tetragonal SnGeSi$_4$ (#119) by HSE06 hybrid DFT → cell volume per atom 23 A^3/atom
tetragonal AgTlS$_2$ (#122) by PET-MAD-S 1.6 (machine-learned potential) → cell volume per atom 26 A^3/atom
tetragonal NbVMn$_2$ (#123) by SevenNet-0 (machine-learned potential) → cell volume per atom 13 A^3/atom
tetragonal TaTi$_5$In$_2$ (#139) by r2SCAN meta-GGA → cell volume per atom 18 A^3/atom
CmAs (Fm-3m) by r2SCAN meta-GGA → cell volume per atom 26 A^3/atom
trigonal Ga$_5$AlN$_3$As$_3$ (#157) by PET-MAD-S 1.6 (machine-learned potential) → cell volume per atom 16 A^3/atom
orthorhombic GaInSe$_3$ (#36) by HSE06+D3 → cell volume per atom 26 A^3/atom
monoclinic K$_2$NaH$_3$Cl$_6$ (#12) by HSE06 hybrid DFT → cell volume per atom 29 A^3/atom
Y2Ni3InGe4 (P-4m2) by HSE12 → cell volume per atom 17 A^3/atom
InGa5Te3Se3 (Cm) by PET-OMAD-S+D3(BJ) (machine-learned potential) → cell volume per atom 26 A^3/atom
La5In3 (I4/mcm) by PET-OMat-S (machine-learned potential) → cell volume per atom 32 A^3/atom
monoclinic Lu$_2$Zr$_2$O$_7$ (#12) by r2SCAN+D3(BJ)-ATM → cell volume per atom 16 A^3/atom
trigonal La$_6$TiNbBi$_{10}$ (#162) by r2SCAN meta-GGA → cell volume per atom 30 A^3/atom
tetragonal Ti$_2$PdNi$_2$ (#127) by EAM (force field) → cell volume per atom 15 A^3/atom
rhombohedral Hf$_2$S$_3$ (#148) by DFT (PBEsol) → cell volume per atom 20 A^3/atom
monoclinic Sr$_2$Ca$_2$Mg$_2$P$_2$BiSb (#8) by DFT (PBEsol) → cell volume per atom 28 A^3/atom